Calculated properties

Formula, Case, Functional, Electron effective mass m* [m_0]
AlN, sheet, PBEsol, 0.48